Formula  Case  Functional  Remark  Result
monolayer MoTe2 with an adsorbed In_5 cluster  lowest-energy non-flat-lying structure  r2SCAN+rVV10  -  shortest intracluster In–In distance 2.86 Å; minimum distance to surface Te atoms 3.04 Å; Bader charge transfer from the cluster to the support (positive when the cluster loses electrons) 0.50 e; cluster net spin magnetic moment from Hirshfeld analysis 0.4 μB; adhesion energy of the cluster to the support, without cluster relaxation energy (positive = attractive) 1.98 eV
In_5/1T-PtSe2 (monolayer)  lowest-energy non-flat-lying structure  r2SCAN+rVV10  -  shortest intracluster In–In distance 2.93 Å; minimum distance to surface Se atoms 2.83 Å; Bader charge transfer from the cluster to the support (positive when the cluster loses electrons) 1.38 e; cluster net spin magnetic moment from Hirshfeld analysis 0.3 μB; adhesion energy of the cluster to the support, without cluster relaxation energy (positive = attractive) 3.44 eV
5-atom indium nucleus on the clean RuO2(110) surface  lowest-energy 2D structure, lying flat  DFT-PBEsol  the slab's magnetism may be an artefact  shortest intracluster In–In distance 2.91 Å; minimum distance to surface O atoms 2.12 Å; Bader charge transfer from the cluster to the support (positive when the cluster loses electrons) 3.07 e; cluster net spin magnetic moment from Hirshfeld analysis 0.0 μB; adhesion energy of the cluster to the support, without cluster relaxation energy (positive = attractive) 8.82 eV